Simulation summary

- monoclinic ordered Ta0.5Nb0.5As2 (P2/c, #13), 2 + 2 superlattice: DFT (r2SCAN) mean distance from Nb to its 11 nearest neighbours 2.865 Å, mean distance from Ta to its 11 nearest neighbours 2.864 Å